First-principles data

TPSS run on CGe2Pb4Si (I-42m) (remark: doubtful: it includes the strain energy of another functional's geometry) finished: energy of mixing from CGe2Si5 and CGe2Pb5 in the I-42m structure = 170.3 meV/atom